Simulation summary

- amorphous In-Zn-O with In:Zn = 1:1, O atom (bonded to 1 In and 3 Zn; to 2 In and 2 Zn without the defect; 3.06 Å from the defect) at an O vacancy holding one H (charge +1; as H on metal; the missing O was bonded to 1 In and 3 Zn; nearest metals Zn at 1.9 Å, Zn at 2.0 Å, Zn at 2.2 Å, In at 2.4 Å and Zn at 3.0 Å): r2SCAN (remark: such values missed their lab check; a learned potential made the glass) quadrupole coupling C_Q of ¹⁷O 1.96 MHz, field-gradient asymmetry η 0.68
- amorphous InGaZnO4 with a low mass density of 5.24 g cm⁻³, O atom (bonded to 3 In and 1 Zn; 3.86 Å from the defect) at interstitial H (charge -1; as H on metal; nearest metals Zn at 1.6 Å, Zn at 2.6 Å, Ga at 2.7 Å, Zn at 3.1 Å and In at 3.1 Å): HSE06 on r2SCAN geometries (remark: such values missed their lab check; a learned potential made the glass; usually not the lowest form at this charge; the sign means little, as η is near 1) quadrupole coupling C_Q of ¹⁷O -2.70 MHz